[PBEsol] Y5Ga2Sn in Fmmm, No. 69, neutral missing gallium atom, 32-atom cell, μi = μi(pure element) (remark: doubtful: it relaxed to a cell whose proportions differ from the given one's by over 8%): defect formation enthalpy ΔHf = 2.5 eV
[PET-MAD-S 1.6+D3(BJ) (machine-learned potential)] Al5GaAsP5 in R3, No. 146: shear modulus (VRH average) = 47.20 GPa, E_VRH = 118.7 GPa, elastic tensor component C11 = 150.3 GPa, elastic tensor component C12 = 54.41 GPa, elastic tensor component C13 = 36.81 GPa, elastic tensor component C33 = 176.2 GPa
[HSE12+SOC] ZrIr2Zn in Fm-3m, No. 225, (110)-oriented surface, 6.6-Å-thick slab (remark: doubtful): N(E) within ~0.2 eV of EF = 0.362 states/eV per atom
[HSE06] NpPd5Al2 in I4/mmm, In substituting for Al, 25% In (remark: not the ground state): N(E) within ~0.4 eV of EF = 0.256 states/eV per atom, spin polarization P close to the Fermi level = 8.02 %, total spin moment per cell = 7.985 Bohr magnetons, maximum site-projected spin moment = 3.684 Bohr magnetons
[r2SCAN] Sc3TeSe in P2_1/m, No. 11: lattice parameter a = 6.419 Å, lattice constant b = 3.901 Å, lattice constant c = 9.076 Å, density ρ = 5.003 g/cm3, average nearest-neighbour interatomic distance = 2.808 Å, β angle of the conventional unit cell = 94.18 degrees
[HSE12s] Mg2Pd4AuBi in R-3m, No. 166, (11-20)-oriented surface, 9.1-Å-thick slab: N(E) within ~0.2 eV of EF = 0.314 states/eV per atom
[r2SCAN] AlB2PAs2 in Imm2, No. 44: V/N = 16 Å³ per atom
[LDA] Ca4LaY3Te8 in R-3m, No. 166, selenium atom occupying a tellurium lattice site (next to 3 Ca, 1 La and 2 Y), 1 out of 16 (remark: doubtful: it includes the strain energy of another functional's geometry): substitutional energy = -0.7 eV